Simulation summary

## ScAuAg (P4/mmm), (110) surface, 9.9 Å film
SCAN+rVV10 results
computed band gap: 0.00 eV

## AgBi3S5 (C2/m), Sb substituting for Bi (site 1 of 3), 1 in 18
HSE06 results
remark: doubtful: it includes the strain energy of another functional's geometry
substitution energy: 0.36 eV

## V4Fe5Ga (P4/mmm), (110) surface, 8.0 Å film
r²SCAN results
remark: doubtful: it includes the strain energy of another functional's geometry
surface energy: 2.36 J/m2

## NiCuAl₂ (Fm-3m), gold on the copper site, 1/8 substitution
HSE06 results
remark: doubtful: it includes the strain energy of another functional's geometry
substitution energy: 0.24 eV